With DFT-PBEsol, we obtain for the band of the bend of SiH bonded to Ge and two Si (2 modes per cell) at the reacting site before the step SiH2Cl* → SiH* + HCl(g) (at two bonded surface atoms (Ge-SiH2Cl and Ge-H)) on otherwise H-saturated Si(110) surface (slab model with a cell area of 1.3 nm²) (remark: not checked against measurements) an IIR per cell (E ⊥ surface) of 0.8 km/mol.